## a-InGaZnO4 (cooling rate 270 K/ps), O atom (neighbours Ga at 1.84 Å (which has 4 O), Zn at 1.94 Å (4 O), Zn at 1.97 Å (4 O), In at 2.52 Å (6 O)), quenched structure 5, no defects, broadening of 1 eV, energy axis shifted so the ZnO peak matches experiment
r2SCAN with a full core hole results
remark: such values missed their lab check; a learned potential made the glass
O K-edge XANES onset energy at σ = 0.25 Mb: 532.55 eV
center of mass of the O K-edge XAS spectrum between 528 and 548 eV: 538.37 eV
energy position of peak 1 of 2 in the O K-edge X-ray absorption near-edge structure: 535.0 eV
energy of the 2nd of 2 maxima in the oxygen K-edge X-ray absorption spectrum: 545.2 eV

## a-InGaZnO (In:Ga:Zn = 1:3:2), O atom (of a hydroxyl; neighbours Zn at 1.95 Å (which has 5 O), In at 2.10 Å (6 O); H at 0.983 Å; 0.98 Å from the defect) at interstitial H (charge +1; as a hydroxyl; nearest metals Zn at 2.3 Å, In at 2.6 Å, Ga at 2.8 Å, Zn at 2.9 Å and Ga at 2.9 Å), spectrum broadened by 1 eV, photon energies calibrated using the experimental ZnO peak
r2SCAN with a full core hole results
remark: such values missed their lab check; a learned potential made the glass; includes a lasting rearrangement of the glass
O K-edge XANES onset energy at σ = 0.25 Mb: 533.46 eV
center of mass of the O K-edge XAS spectrum between 528 and 548 eV: 539.39 eV
O K-edge XAS peak position (only peak): 538.8 eV

## a-InGaZnO (In:Ga:Zn = 2:1:3), O atom (neighbours Ga at 1.90 Å (which has 4 O), Zn at 2.04 Å (4 O), Zn at 2.19 Å (4 O), In at 2.21 Å (5 O); 2.19 Å from the defect) at an O vacancy (charge 0; the missing O was bonded to 3 In and 1 Zn; nearest metals In at 2.2 Å, In at 2.3 Å, Zn at 2.4 Å, Zn at 3.2 Å and Zn at 3.2 Å), spectrum broadened by 1 eV, photon energies calibrated using the experimental ZnO peak
r2SCAN with a full core hole results
remark: such values missed their lab check; a learned potential made the glass; it may ionize in a larger cell; includes a lasting rearrangement of the glass
O K-edge XANES onset energy at σ = 0.25 Mb: 532.14 eV
center of mass of the O K-edge XAS spectrum between 528 and 548 eV: 538.37 eV
energy position of peak 1 of 2 in the O K-edge X-ray absorption near-edge structure: 534.5 eV
energy of the 2nd of 2 maxima in the oxygen K-edge X-ray absorption spectrum: 546.7 eV

## amorphous GaZnO_x (Ga/Zn = 5/1), O atom (neighbours Ga at 1.82 Å (which has 4 O), Ga at 1.95 Å (4 O), Zn at 1.99 Å (4 O)), quenched structure 6, no defects, broadening of 1 eV, energy axis shifted so the ZnO peak matches experiment
LAK with a full core hole on r2SCAN geometries results
remark: such values missed their lab check; a learned potential made the glass
O K-edge XANES onset energy at σ = 0.25 Mb: 532.20 eV
center of mass of the O K-edge XAS spectrum between 528 and 548 eV: 538.72 eV
energy position of peak 1 of 4 in the O K-edge X-ray absorption near-edge structure: 533.5 eV
energy of the 2nd of 4 maxima in the oxygen K-edge X-ray absorption spectrum: 536.7 eV
hν at O K-edge XAS peak 3 of 4: 539.5 eV
O K-edge XANES peak energy (peak 4 of 4): 546.6 eV

## amorphous GaZnO_x (Ga/Zn = 2/1), O atom (neighbours Ga at 1.84 Å (which has 4 O), Ga at 1.88 Å (5 O), Zn at 1.97 Å (4 O)), quenched structure 2, no defects, broadening of 1 eV, energy axis shifted so the ZnO peak matches experiment
LAK with a full core hole on r2SCAN geometries results
remark: such values missed their lab check; a learned potential made the glass
O K-edge XANES onset energy at σ = 0.25 Mb: 532.32 eV
center of mass of the O K-edge XAS spectrum between 528 and 548 eV: 538.67 eV
O K-edge XAS peak position (only peak): 534.4 eV

## amorphous InGaO_x (In/Ga = 1/5), O atom (neighbours Ga at 1.86 Å (which has 4 O), Ga at 1.88 Å (5 O), Ga at 2.10 Å (5 O)), quenched structure 2, no defects, broadening of 1 eV, energy axis shifted so the ZnO peak matches experiment
r2SCAN with half a core hole results
remark: such values missed their lab check; a learned potential made the glass
O K-edge XANES onset energy at σ = 0.25 Mb: 532.58 eV
center of mass of the O K-edge XAS spectrum between 528 and 548 eV: 539.30 eV
energy position of peak 1 of 3 in the O K-edge X-ray absorption near-edge structure: 534.7 eV
energy of the 2nd of 3 maxima in the oxygen K-edge X-ray absorption spectrum: 538.7 eV
hν at O K-edge XAS peak 3 of 3: 546.0 eV

## amorphous InGaO_x (In/Ga = 2/1), random O atom, defect-free
LAK with a full core hole on r2SCAN geometries results
remark: such values missed their lab check; a learned potential made the glass
⟨E_onset⟩ of the O K edge (mean of 64 sites, σ_abs = 0.25 Mb, broadening 1 eV, aligned to exp. ZnO peak): 531.90 eV
min E_onset of the O K edge (64 sites, σ_abs = 0.25 Mb, broadening 1 eV, aligned to exp. ZnO peak): 530.40 eV
upper end of the range of oxygen K-edge onsets across 64 sites (defined at 0.25 Mb, 1 eV spectral broadening, energy axis calibrated with the measured ZnO peak): 532.91 eV
1σ(E_onset) for O K-edge absorption over 64 sites: 0.50 eV
photon energy at which the O K-edge cross-section first reaches 0.25 Mb, averaged over the 10 sites bonded to 2 In and 1 Ga (1 eV broadening, calibrated to the measured ZnO peak): 531.76 eV
photon energy at which the O K-edge cross-section first reaches 0.25 Mb, averaged over the 10 sites bonded to 2 In and 2 Ga (1 eV broadening, calibrated to the measured ZnO peak): 532.43 eV

## a-InGaZnO (In:Ga:Zn = 1:1:2), O atom (neighbours Zn at 1.95 Å (which has 4 O), Ga at 1.98 Å (5 O), Zn at 2.08 Å (4 O), In at 2.48 Å (6 O)), quenched structure 6, no defects, broadening of 1 eV, energy axis shifted so the ZnO peak matches experiment
LAK with a full core hole on r2SCAN geometries results
remark: such values missed their lab check; a learned potential made the glass
O K-edge XANES onset energy at σ = 0.25 Mb: 531.80 eV
center of mass of the O K-edge XAS spectrum between 528 and 548 eV: 538.28 eV
energy position of peak 1 of 2 in the O K-edge X-ray absorption near-edge structure: 533.7 eV
energy of the 2nd of 2 maxima in the oxygen K-edge X-ray absorption spectrum: 545.3 eV

## amorphous In-Ga oxide (In:Ga = 3:1), O atom (of a hydroxyl; neighbours In at 2.24 Å (which has 6 O), In at 2.28 Å (5 O), In at 2.33 Å (6 O); H at 1.004 Å; 1.0 Å from the defect) at interstitial H (charge +1; as a hydroxyl; nearest metals In at 2.6 Å, In at 2.6 Å, In at 2.6 Å, In at 2.8 Å and In at 3.2 Å), 1 eV broadening, energy scale calibrated to ZnO's measured peak
LAK with a full core hole on r2SCAN geometries results
remark: such values missed their lab check; a learned potential made the glass; includes a lasting rearrangement of the glass
O K-edge XANES onset energy at σ = 0.25 Mb: 533.01 eV
center of mass of the O K-edge XAS spectrum between 528 and 548 eV: 539.37 eV
energy position of peak 1 of 2 in the O K-edge X-ray absorption near-edge structure: 534.2 eV
energy of the 2nd of 2 maxima in the oxygen K-edge X-ray absorption spectrum: 539.5 eV

## a-InGaZnO (In:Ga:Zn = 2:2:1), O atom (neighbours Zn at 1.96 Å (which has 4 O), Zn at 1.97 Å (4 O), In at 2.18 Å (6 O), In at 2.23 Å (5 O)), quenched structure 5, no defects, broadening of 1 eV, energy axis shifted so the ZnO peak matches experiment
r2SCAN with half a core hole results
remark: such values missed their lab check; a learned potential made the glass
O K-edge XANES onset energy at σ = 0.25 Mb: 531.91 eV
center of mass of the O K-edge XAS spectrum between 528 and 548 eV: 538.56 eV
energy position of peak 1 of 2 in the O K-edge X-ray absorption near-edge structure: 533.9 eV
energy of the 2nd of 2 maxima in the oxygen K-edge X-ray absorption spectrum: 536.5 eV

## amorphous Ga-Zn oxide (Ga:Zn = 1:5), O atom (neighbours Ga at 1.84 Å (which has 3 O), Zn at 1.98 Å (4 O), Zn at 2.01 Å (4 O), Zn at 2.26 Å (5 O); 2.86 Å from the defect) at an O vacancy (charge 0; the missing O was bonded to 2 Ga and 1 Zn; nearest metals Ga at 1.4 Å, Ga at 1.6 Å, Zn at 1.7 Å, Zn at 3.3 Å and Zn at 3.4 Å), 1 eV broadening, energy scale calibrated to ZnO's measured peak
LAK with a full core hole on r2SCAN geometries results
remark: such values missed their lab check; a learned potential made the glass
O K-edge XANES onset energy at σ = 0.25 Mb: 531.86 eV
center of mass of the O K-edge XAS spectrum between 528 and 548 eV: 538.54 eV
energy position of peak 1 of 2 in the O K-edge X-ray absorption near-edge structure: 534.6 eV
energy of the 2nd of 2 maxima in the oxygen K-edge X-ray absorption spectrum: 538.5 eV

## amorphous InZnO_x (In/Zn = 5/1), O atom (neighbours In at 2.07 Å (which has 5 O), In at 2.13 Å (5 O), In at 2.13 Å (5 O), In at 2.22 Å (5 O)), quenched structure 7, no defects, broadening of 1 eV, energy axis shifted so the ZnO peak matches experiment
r2SCAN with a full core hole results
remark: such values missed their lab check; a learned potential made the glass
O K-edge XANES onset energy at σ = 0.25 Mb: 531.87 eV
center of mass of the O K-edge XAS spectrum between 528 and 548 eV: 538.65 eV
energy position of peak 1 of 3 in the O K-edge X-ray absorption near-edge structure: 533.5 eV
energy of the 2nd of 3 maxima in the oxygen K-edge X-ray absorption spectrum: 538.2 eV
hν at O K-edge XAS peak 3 of 3: 540.1 eV

## amorphous GaZnO_x (Ga/Zn = 1/1), O atom (neighbours Zn at 1.84 Å (which has 4 O), Zn at 1.85 Å (4 O), Zn at 1.94 Å (4 O)), quenched structure 1, no defects, broadening of 1 eV, energy axis shifted so the ZnO peak matches experiment
LAK with a full core hole on r2SCAN geometries results
remark: such values missed their lab check; a learned potential made the glass
O K-edge XANES onset energy at σ = 0.25 Mb: 531.66 eV
center of mass of the O K-edge XAS spectrum between 528 and 548 eV: 538.48 eV
energy position of peak 1 of 3 in the O K-edge X-ray absorption near-edge structure: 534.6 eV
energy of the 2nd of 3 maxima in the oxygen K-edge X-ray absorption spectrum: 542.1 eV
hν at O K-edge XAS peak 3 of 3: 545.0 eV

## a-InGaZnO (In:Ga:Zn = 5:1:6), O atom (of a hydroxyl; neighbours Zn at 1.98 Å (which has 4 O), Zn at 2.00 Å (4 O), In at 2.20 Å (5 O); H at 1.007 Å; 1.01 Å from the defect) at interstitial H (charge +1; as a hydroxyl; nearest metals Zn at 2.4 Å, Zn at 2.4 Å, In at 2.6 Å, Ga at 2.7 Å and In at 2.9 Å), spectrum broadened by 1 eV, photon energies calibrated using the experimental ZnO peak
r2SCAN with a full core hole results
remark: such values missed their lab check; a learned potential made the glass
O K-edge XANES onset energy at σ = 0.25 Mb: 533.87 eV
center of mass of the O K-edge XAS spectrum between 528 and 548 eV: 539.61 eV
O K-edge XAS peak position (only peak): 539.1 eV

## amorphous InGaO_x (In/Ga = 1/1), O atom (neighbours Ga at 1.89 Å (which has 5 O), Ga at 2.00 Å (5 O), In at 2.18 Å (7 O), In at 2.29 Å (6 O)), quenched structure 8, no defects, broadening of 1 eV, energy axis shifted so the ZnO peak matches experiment
r2SCAN with a full core hole results
remark: such values missed their lab check; a learned potential made the glass
O K-edge XANES onset energy at σ = 0.25 Mb: 532.36 eV
center of mass of the O K-edge XAS spectrum between 528 and 548 eV: 539.03 eV
energy position of peak 1 of 3 in the O K-edge X-ray absorption near-edge structure: 534.3 eV
energy of the 2nd of 3 maxima in the oxygen K-edge X-ray absorption spectrum: 539.2 eV
hν at O K-edge XAS peak 3 of 3: 543.6 eV

## amorphous GaZnO_x (Ga/Zn = 1/2), O atom (of a hydroxyl; neighbours Ga at 1.90 Å (which has 4 O), Ga at 2.24 Å (5 O), Zn at 2.28 Å (4 O); H at 0.979 Å; 0.98 Å from the defect) at interstitial H (charge +1; as a hydroxyl; nearest metals Ga at 2.4 Å, Zn at 2.5 Å, Zn at 2.5 Å, Zn at 2.7 Å and Zn at 2.7 Å), spectrum broadened by 1 eV, photon energies calibrated using the experimental ZnO peak
r2SCAN with half a core hole results
remark: such values missed their lab check; a learned potential made the glass; includes a lasting rearrangement of the glass
O K-edge XANES onset energy at σ = 0.25 Mb: 534.08 eV
center of mass of the O K-edge XAS spectrum between 528 and 548 eV: 540.25 eV
O K-edge XAS peak position (only peak): 539.0 eV